| crystal | symmetry | system | theory | remark | result |
|---|---|---|---|---|---|
| Zn on Hf's site near the interface of amorphous HfO2 on amorphous In3GaZn2O8 | - | 2.0 Å into the amorphous HfO2 from interface 1, at a site bonded to 8 O | HSE06 | one site in one model; includes a wider rearrangement of the stack; involves a charge at which the stack's own anions bond to each other; not converged with the cell's size; this method missed its lab check; includes rebonding | configuration coordinate displacement ΔQ for the 0/-2 transition 31.1 amu^½ Å |
| β-Si3N4 | - | pair made of C substituting for Si and B substituting for Si, μ_tot(q = -2) = 1 μB, μ_tot(q = -3) = 0 μB | HSE06 | the pair isn't bound at some charges | configuration coordinate displacement ΔQ for the -2/-3 transition 3.51 amu^½ Å; ΔR_max between charge states -2 and -3 0.76 Å |
| 2H-WSe2 | P6_3/mmc | P substituting for Se, μ_tot(q = 0) = 1 μB, μ_tot(q = -1) = 0 μB | HISS | - | configuration coordinate displacement ΔQ for the 0/-1 transition 0.97 amu^½ Å; ΔR_max between charge states 0 and -1 0.05 Å |
| wurtzite AlN | P63mc | Ir on Al's site, net spin 1 μB at charge +1 and 2 μB at charge 0 | r2SCAN | - | configuration coordinate displacement ΔQ for the +1/0 transition 1.42 amu^½ Å; ΔR_max between charge states +1 and 0 0.11 Å |
| C | Fd-3m | pair made of a C vacancy and a substitutional O dopant, μ_tot(q = -1) = 3 μB, μ_tot(q = -2) = 2 μB | r2SCAN | the spin is unsure | configuration coordinate displacement ΔQ for the -1/-2 transition 0.64 amu^½ Å; ΔR_max between charge states -1 and -2 0.14 Å |
| cubic InP | F-43m | Pd substituting for In, μ_tot(q = +1) = 2 μB, μ_tot(q = 0) = 3 μB | r2SCAN | the same atoms are lower as another defect; the spin is unsure | configuration coordinate displacement ΔQ for the +1/0 transition 1.52 amu^½ Å; ΔR_max between charge states +1 and 0 0.06 Å |
| V_O near the interface of HfO2/SiO2 on Si0.75Ge0.25(001) pseudomorphically strained to Si | - | located 2.5 Å into the amorphous SiO2 film from interface 1, the upper (001) Si0.75Ge0.25 surface, bonded to 2 Si atoms | HSE06 | one site in one model; one charge is only metastable; this method missed its lab check; includes rebonding | configuration coordinate displacement ΔQ for the +2/+1 transition 7.9 amu^½ Å |
| m-HfO2 | - | pair made of Ti substituting for Hf and Mg substituting for Hf, μ_tot(q = -1) = 1 μB, μ_tot(q = -2) = 0 μB | DD-r2SCAN | one charge is never the lowest (negative U) | configuration coordinate displacement ΔQ for the -1/-2 transition 3.28 amu^½ Å; ΔR_max between charge states -1 and -2 0.17 Å |
| monoclinic Ga2O3 | - | pair made of the O vacancy and S substituting for O, first O site 3-coordinate by Ga, mean 1.91 Å, second O site 3-coordinate by Ga, mean 1.91 Å, spin-only moments 0 μB (charge +2) and 1 μB (charge +1), charge +2 in a higher-lying local minimum | r2SCAN | one charge is never the lowest (negative U) | configuration coordinate displacement ΔQ for the +2/+1 transition 7.33 amu^½ Å; ΔR_max between charge states +2 and +1 0.80 Å |
| hexagonal GaN | - | Ta interstitial, total magnetic moment 1 μB for q = +2 and 0 μB for q = +1, metastable configuration at q = +2 | DD-r2SCAN | the same atoms are lower as another defect | configuration coordinate displacement ΔQ for the +2/+1 transition 6.42 amu^½ Å; ΔR_max between charge states +2 and +1 0.42 Å |
| rutile TiO2 | P42/mnm | Os on Ti's site, net spin 1 μB at charge -1 and 0 μB at charge -2 | HISS | the spin is unsure; depends on the cell's size | configuration coordinate displacement ΔQ for the -1/-2 transition 2.25 amu^½ Å; ΔR_max between charge states -1 and -2 0.13 Å |
| near-interface N_O in an a-SiO2/a-InGaZnO4 stack | - | interface 1, depth 5.5 Å into a-SiO2, 2 silicon neighbors | HSE06 | one site in one model; includes a wider rearrangement of the stack; not converged with the cell's size; an unsure charge correction; this method missed its lab check; includes rebonding | configuration coordinate displacement ΔQ for the +5/+3 transition 17.4 amu^½ Å |
| antiferrodistortive TiSrO3 | - | vanadium substituting for Ti, μ_tot(q = 0) = 1 μB, μ_tot(q = -1) = 2 μB | HSE06 | depends on the cell's size; may include a distortion of the host itself | configuration coordinate displacement ΔQ for the 0/-1 transition 2.14 amu^½ Å; ΔR_max between charge states 0 and -1 0.19 Å |
| Cu2O | Pn-3m | H interstitial, total magnetic moment 1 μB for q = 0 and 0 μB for q = -1, metastable configuration at q = -1 | HISS | - | configuration coordinate displacement ΔQ for the 0/-1 transition 2.02 amu^½ Å; ΔR_max between charge states 0 and -1 0.10 Å |
| 3C-GaP | - | interstitial P, total magnetic moment 0 μB for q = +1 and 1 μB for q = 0, metastable configuration at q = +1 | HSE06 | - | configuration coordinate displacement ΔQ for the +1/0 transition 4.49 amu^½ Å; ΔR_max between charge states +1 and 0 0.35 Å |
| V_O near the GeO2/Ge(111) interface | - | interface 1, depth 3.0 Å into a-GeO2, 2 germanium neighbors | HSE06 | one site in one model; a metastable level; not converged with the cell's size; this method missed its lab check; includes rebonding | configuration coordinate displacement ΔQ for the +2/+1 transition 16.2 amu^½ Å |